Calculated properties

formula, symmetry, case, functional, remark, result
cubic TaNiSi, F-43m, "(001) in-plane biaxial strain of +2%, no out-of-plane cell relaxation", DFT-r2SCAN, without LO-TO splitting, highest optical phonon frequency at Γ 294 1/cm
AuCu4Pd, F-43m, -, DFT-HSE06, -, bulk modulus K 137 GPa